Computed values

HSE06 hybrid DFT gives V_O near an interface of Hf0.5Zr0.5O2/SiO2/Si(001) (2.1 Å into the amorphous SiO2 from interface 2, the first interface of SiO2 with Hf0.5Zr0.5O2, at a site bonded to 2 Si) (remark: one site in one model; includes a wider rearrangement of the stack; not converged with the cell's size; this method missed its lab check) an effective correlation energy U (negative for negative-U behavior), charge state +1 of -0.78 eV.